DFT results

a fit to the RPA's screening (on r2SCAN's bands) gives Rb3Ca2VMo2O12 (Cc) an inverse range of the screening of 1.33 Å⁻¹.
a fit to the RPA's screening (on r2SCAN's bands) gives RbBaSb (P63/mmc) an inverse range of the screening of 1.12 Å⁻¹.